r2SCAN+rVV10 run on C4H12N2O8SeU (space group C2/m) finished: electron density-of-states effective mass = 40 m_0, effective conduction band density of states (300 K) = 6.3e+21 cm⁻³, CB1–CB2 separation = 0.00 eV, hole eff. mass = 10 m_0, density-of-states mass m_d* for holes = 7.4 m_0, N_v at 300 K = 5.1e+20 cm⁻³
DFT (r2SCAN) run on Cs2Al2O(PO4)2 (space group P-1) finished: electron density-of-states effective mass = 0.46 m_0, effective conduction band density of states (300 K) = 7.9e+18 cm⁻³, CB1–CB2 separation = 1.88 eV, hole eff. mass = 12 m_0, density-of-states mass m_d* for holes = 11 m_0, N_v at 300 K = 8.6e+20 cm⁻³
r2SCAN+rVV10 run on orthorhombic BiMgSr₂Sb (space group Cmc2₁) finished: electron density-of-states effective mass = 0.42 m_0, effective conduction band density of states (300 K) = 6.9e+18 cm⁻³, CB1–CB2 separation = 0.88 eV, hole eff. mass = 0.50 m_0, density-of-states mass m_d* for holes = 0.70 m_0, N_v at 300 K = 1.5e+19 cm⁻³
DFT (r2SCAN) run on rhombohedral scandium carbodiimide (space group R3̄c) finished: electron density-of-states effective mass = 8.7 m_0, effective conduction band density of states (300 K) = 6.4e+20 cm⁻³, CB1–CB2 separation = 0.00 eV, hole eff. mass = 2.5 m_0, density-of-states mass m_d* for holes = 14 m_0, N_v at 300 K = 1.3e+21 cm⁻³
DFT (r2SCAN) run on ZrP2O7 (space group Pa-3) finished: electron density-of-states effective mass = 2.5 m_0, effective conduction band density of states (300 K) = 1e+20 cm⁻³, CB1–CB2 separation = 0.00 eV, hole eff. mass = 9.4 m_0, density-of-states mass m_d* for holes = 21 m_0, N_v at 300 K = 2.3e+21 cm⁻³
DFT (r2SCAN) run on Cs3Cr2H9 (space group P63/mmc) finished: electron density-of-states effective mass = 13 m_0, effective conduction band density of states (300 K) = 1.1e+21 cm⁻³, CB1–CB2 separation within the CBM spin channel = 0.00 eV, density-of-states mass m_d* for holes = 46 m_0, N_v at 300 K = 7.7e+21 cm⁻³, splitting between the top valence band and the next same-spin band = 0.00 eV
DFT (r2SCAN) run on monoclinic VGd₄O₄Se₄ (space group C2/m) finished: electron density-of-states effective mass = 8.9 m_0, effective conduction band density of states (300 K) = 6.6e+20 cm⁻³, CB1–CB2 separation within the CBM spin channel = 0.01 eV, absolute energy difference between the majority- and minority-spin conduction band edges = 0.55 eV, hole eff. mass = 2.6 m_0, density-of-states mass m_d* for holes = 5.2 m_0
r2SCAN+rVV10 run on orthorhombic UCuRbSe₃ (space group Cmcm) finished: electron density-of-states effective mass = 4.7 m_0, effective conduction band density of states (300 K) = 2.5e+20 cm⁻³, CB1–CB2 separation within the CBM spin channel = 0.13 eV, absolute energy difference between the majority- and minority-spin conduction band edges = 0.99 eV, hole eff. mass = 5.0 m_0, density-of-states mass m_d* for holes = 3.6 m_0
r2SCAN+rVV10 run on monoclinic Sc₂RbBr₆ (space group C2/m) finished: electron density-of-states effective mass = 5.8 m_0, effective conduction band density of states (300 K) = 3.5e+20 cm⁻³, CB1–CB2 separation within the CBM spin channel = 0.04 eV, hole eff. mass = 11 m_0, density-of-states mass m_d* for holes = 9.9 m_0, N_v at 300 K = 7.8e+20 cm⁻³
DFT (r2SCAN) run on NaCuZr2F11 (space group P-1) finished: electron density-of-states effective mass = 14 m_0, effective conduction band density of states (300 K) = 1.3e+21 cm⁻³, CB1–CB2 separation within the CBM spin channel = 2.98 eV, absolute energy difference between the majority- and minority-spin conduction band edges = 3.05 eV, hole eff. mass = 26 m_0, density-of-states mass m_d* for holes = 16 m_0
r2SCAN+rVV10 run on Fr2YAgI6 (space group Fm-3m) finished: electron density-of-states effective mass = 0.97 m_0, effective conduction band density of states (300 K) = 2.4e+19 cm⁻³, CB1–CB2 separation = 0.18 eV, hole eff. mass = 0.68 m_0, density-of-states mass m_d* for holes = 5.5 m_0, N_v at 300 K = 3.3e+20 cm⁻³
DFT (r2SCAN) run on Ba3SrBiO6 (space group R-3) finished: electron density-of-states effective mass = 1.2 m_0, effective conduction band density of states (300 K) = 3.3e+19 cm⁻³, CB1–CB2 separation = 1.80 eV, hole eff. mass = 5.3 m_0, density-of-states mass m_d* for holes = 4.2 m_0, N_v at 300 K = 2.2e+20 cm⁻³